r²SCAN+rVV10 run on CuInTeS [I212121], (011) surface, ending in half a plane of S over Cu finished: calculated gap at face = 0.21 eV
r²SCAN run on Np(P2S6)2 [I41/a], (100) surface, ending in PS over S finished: calculated gap at face = 1.23 eV
r²SCAN run on MnTiVSe2S2(010) surface [Cm], top layer MnTiVSe2S2, then MnTiVSe2S2 finished: calculated gap at face = 0.00 eV
r²SCAN+U run on Sr2CoF6(100) surface [P21/c], top layer F, then Sr, F and F finished: calculated gap at face = 3.91 eV
r²SCAN run on BaF4(011) surface [P21/m], top layer half a plane of F, then half a plane of F and F finished: calculated gap at face = 1.41 eV
r²SCAN run on euclase (BeAlSiO4(OH)), (001) surface, top layer H, then O finished: calculated gap at face = 4.33 eV
r²SCAN run on LiGaCl4 [P21/c], (010) surface, ending in Li over Cl finished: calculated gap at face = 4.87 eV
r²SCAN run on barium hexafluoroiridate(IV) (BaIrF6) [R-3], (14-50) surface, top layer F (out of BaIrF2), then half a plane of F, half a plane of F, BaIrF (out of BaIrF2) and 2 F finished: calculated gap at face = 0.32 eV
r²SCAN run on Sr2ZnGe2O7 melilite(101) surface, top layer O (out of GeO), then Sr, O, O, Ge (out of GeO) and O finished: calculated gap at face = 3.32 eV
r²SCAN run on Hf3TiO8(10-2) surface [P-1], top layer 5 O, then Hf2O finished: calculated gap at face = 2.98 eV
r²SCAN run on SrZnF4(112) surface [I41/a], top layer F, then 2 F finished: calculated gap at face = 5.03 eV
r²SCAN+rVV10 run on Gd3CI3 [P21/m], (001) surface, ending in 2 I over Gd finished: calculated gap at face = 0.20 eV
r²SCAN+rVV10 run on Mg3ZnSe4(100) surface [P-43m], top layer half a plane of Mg, then 2 Se finished: calculated gap at face = 2.79 eV
r²SCAN+U run on Cu2CoSiO5 [C2/m], (11-1) surface, ending in half a plane of Cu over Cu and O finished: calculated gap at face = 0.29 eV
r²SCAN run on Zn2InTaN4(010) surface [Pmn21], top layer Zn2N2, then InTaN finished: calculated gap at face = 2.00 eV
r²SCAN run on silicon dicarbodiimide (Si(CN2)2) [Pn-3m], (100) surface, top layer half a plane of Si, then 2 N finished: calculated gap at face = 0.00 eV
r²SCAN run on ZnTa2N4(100) surface [Fd-3m], top layer half a plane of Zn, then 2 N finished: calculated gap at face = 0.24 eV
r²SCAN run on WN2 [Fd-3m], (100) surface, ending in half a plane of N over W finished: calculated gap at face = 0.96 eV
r²SCAN+rVV10 run on SrAg2SnSe2S2 [C2], (10-1) surface, ending in SeS over Ag finished: calculated gap at face = 0.33 eV
r²SCAN+U run on tapiolite iron(II) tantalate(100) surface, top layer 2 O, then O finished: calculated gap at face = 2.09 eV
r²SCAN+U run on nickel molybdate (NiMoO4) [Cmcm], (010) surface, top layer 2 O, then Mo finished: calculated gap at face = 3.14 eV
r²SCAN+rVV10 run on C6H8KN5O2 [C2/c], (10-1) surface, ending in half a plane of K over 2 H finished: calculated gap at face = 3.72 eV
r²SCAN run on Mg4P6N12S [I-43m], (110) surface, ending in half a plane of P over 2 N finished: calculated gap at face = 1.70 eV
r²SCAN run on Ba2UO2(PO4)2(20-1) surface [C2/m], top layer Ba, then O finished: calculated gap at face = 2.52 eV
r²SCAN+U run on lithium manganese oxide (LiMn2O4) [C2/m], (110) surface, top layer half a plane of Mn, then Li finished: calculated gap at face = 0.79 eV
r²SCAN run on Ag2BeGeS4 [I-4], (110) surface, ending in half a plane of AgBe over S finished: calculated gap at face = 1.96 eV
r²SCAN run on YSc5N6(111) surface [C2/m], top layer Sc2N2, then YScN2 finished: calculated gap at face = 0.38 eV
r²SCAN run on bismuth niobate (BiNbO4) [Pnna], (121) surface, top layer O, then O and 2 O finished: calculated gap at face = 3.14 eV
r²SCAN run on scandium fluoride (ScF3) [Pm-3m], (110) surface, top layer half a plane of F, then ScF finished: calculated gap at face = 5.77 eV
r²SCAN+rVV10 run on CdSb2 [Pna21], (100) surface, ending in CdSb over 2 Sb finished: calculated gap at face = 0.92 eV
r²SCAN+rVV10 run on Ge3F8 [P21/c], (10-2) surface, ending in GeF over F finished: calculated gap at face = 5.02 eV
r²SCAN run on LaMnSbO(101) surface [P4/nmm], top layer Sb, then MnO finished: calculated gap at face = 0.21 eV